Calculated properties

We ran DFT (LDA) on SnSiO4 (#65) (-3% biaxial strain in the (001) plane) and found that its strain energy per atom is 25.48 meV atom⁻¹ and its mean in-plane stress (negative in compression) is -14.40 GPa.
When antiperovskite Ca3SnO (Pm-3m) (+2.25% biaxial strain in the (110) plane, other dimensions held) is calculated with DFT-PBEsol, the strain energy per atom is 9.353 meV atom⁻¹ and the mean in-plane stress (negative in compression) is 3.092 GPa.
We ran DFT-r2SCAN on Al3InAsSb3 (#8) (+1% biaxial strain in the (001) plane) and found that its strain energy per atom is 1.823 meV atom⁻¹ and its mean in-plane stress (negative in compression) is 0.992 GPa.
We ran BEEF-vdW on Ga4NP2As (#8) (+2.4% biaxial strain in the (001) plane) and found that its strain energy per atom is 10.08 meV atom⁻¹ and its mean in-plane stress (negative in compression) is 3.471 GPa.
We ran WC on Al2InN3 (#156) (-2% uniaxial strain along [0001]) and found that its strain energy per atom is 5.304 meV atom⁻¹ and its σ_uniaxial (tensile > 0) is -6.802 GPa.
When HgZn2AgMg2 (#12) (+2.25% biaxial strain in the (001) plane) is calculated with BEEF-vdW (remark: doubtful), the strain energy per atom is 6.623 meV atom⁻¹.
We ran DFT-PBEsol on GaIn4PAs4 (#44) (-2.4% uniaxial strain along [010]) and found that its strain energy per atom is 3.892 meV atom⁻¹ and its σ_uniaxial (tensile > 0) is -1.998 GPa.
We ran DFT-PBEsol on Ir3CoSb4Te4 (#146) (+2.4% biaxial strain in the (0001) plane) and found that its strain energy per atom is 17.50 meV atom⁻¹ and its mean in-plane stress (negative in compression) is 5.219 GPa.